DFT results

Task: estimate the HSE06@PBE result for the (10-10) surface of wurtzite ZnTe in P63mc (7.4 Å film).
Answer: ionization potential 5.66 eV
Experiment gives ZnTe (phase not stated) an ionisation energy of 5.76 eV (photothreshold).

Q: What does DFT (PBEsol) give for LiSr₃ in Fm3̄m?
A: The formation energy is 0.09 eV/atom.

Q: What does DFT (LDA) give for the (111) surface plane of NiSi₂ (nickel disilicide) in Fm3̄m (15.6 Å film)?
A: The density of states within about 0.2 eV of the Fermi level is 0.320 states/eV per atom.

Q: What does r²SCAN+rVV10 give for neutral W_Nb in WNbSe₄ in Pmmn (24-atom cell) (remark: doubtful)?
A: The density of states within about 0.4 eV of the Fermi level is 0.360 states/eV per atom.

Q: What does WC give for Zr8C7N in Fm-3m?
A: The density of states within about 0.4 eV of the Fermi level is 0.174 states/eV per atom.

Task: estimate the DFT (PBEsol) result for the (100) surface plane of NiPtGeSi in Pmn2₁ (3.5 Å film).
Answer: mean distance to the nearest neighbour 2.358 Å, distance between the film's outermost nuclei 2.906 Å and shortest distance between two atoms 2.319 Å

Q: What does DFT (PBEsol) give for neutral Si_Ge in GeSi₂N₄ in Cc (28-atom cell, from the pure elements)?
A: The formation energy is -2.44 eV.

Task: estimate the DFT (PBE) result for the (110) surface plane of PtMnSb in F4̄3m (8.8 Å film).
Answer: density of states within about 0.2 eV of the Fermi level 0.390 states/eV per atom, spin polarisation near the Fermi level 39.25 % and largest spin moment on one atom 3.901 μB

Q: What does DFT (PBE) give for a sheet of PbGeCTe in P3m1 (2 layers)?
A: The calculated band gap is 0.00 eV.

Q: What does SevenNet-0 (machine-learned potential) give for V₃NbO₈ in P2/m?
A: The bulk modulus is 167 GPa.

Q: What does r²SCAN+D3(BJ) give for a sheet of GaTeCl in Pnnm (2 layers)?
A: The electron effective mass is 0.31 m_e.

Q: What does DFT (LDA) give for Ni₃Co₃Pt₂ in C2/m (remark: doubtful: it includes the strain energy of another functional's geometry)?
A: The energy of mixing from PtNi3 and PtCo3 in the Cmmm structure is 1.67 meV/atom.

Q: What does DFT (PBEsol) give for a sheet of VWSeS₃ (remark: doubtful)?
A: The work function is 5.55 eV.

Q: What does HSE06@PBE give for ordered InSe₀.₅S₀.₅ in Pm?
A: The calculated band gap is 1.30 eV.

Task: estimate the HSE06@PBE result for the (100) surface plane of PdCs₂I₆ in I4/mmm (4.4 Å film).
Answer: calculated smallest direct gap 1.740 eV

Q: What does DFT (PBEsol) give for the (100) surface plane of PtZrSi₂ in Pmn2₁ (6.1 Å film)?
A: The density of states within about 0.2 eV of the Fermi level is 0.498 states/eV per atom.

Q: What does DFT (PBEsol) give for S substituting for N (site 1 of 2) in Sc2InN3 in Immm (under +2.4% of biaxial strain in the (001) plane ({110} on the underlying cubic axes), 1 in 15)?
A: The lattice constant a is 3.297 Å, the lattice constant b is 4.648 Å, the lattice constant c is 9.636 Å, the mean distance from the doped site to its 6 nearest neighbours is 2.499 Å and the change in volume per atom is 1.867 %.

Task: estimate the DFT (r2SCAN) result for Sn₈AuPt in C222 (remark: doubtful: it includes the strain energy of another functional's geometry).
Answer: formation energy -0.09 eV/atom

Q: What does DFT (PBE) give for ordered Ge₁.₅Sn₁.₅N₄ in P6̄?
A: The shear modulus (Hill average) is 51.84 GPa, the Young's modulus (Hill average) is 132.9 GPa, the elastic constant C11 is 162.8 GPa, the elastic constant C12 is 81.19 GPa, the elastic constant C13 is 40.76 GPa and the elastic constant C33 is 269.1 GPa.

Task: estimate the DFT (PBE) result for Ge substituting for Al in CoAl in P4/mmm (under -0.5% of biaxial strain in the (001) plane, 1 in 16) (remark: doubtful).
Answer: density of states within about 0.4 eV of the Fermi level 0.499 states/eV per atom, spin polarisation near the Fermi level 8.24 % and net spin moment of the cell 1.015 μB

Q: What does DFT (LDA) give for ordered Ba₀.₅Ca₀.₅ZrO₃ in Fm3̄m?
A: The calculated band gap is 3.12 eV.

Task: estimate the DFT (PBEsol) result for Zn_Al (site 4 of 5) in ordered W₀.₅Mo₀.₅Al₅ in P312 (1 in 40).
Answer: density of states within about 0.4 eV of the Fermi level 0.194 states/eV per atom

Task: estimate the DFT (PBE) result for GaAl in Aem2 (remark: doubtful).
Answer: mean Fermi velocity 6.964 10⁵ m/s

Task: estimate the DFT (PBE) result for the (110) surface of Ba2CaMoO6 in Fm-3m (12.0 Å film).
Answer: mean distance to the nearest neighbour 2.131 Å, distance between the film's outermost nuclei 11.34 Å and shortest distance between two atoms 1.793 Å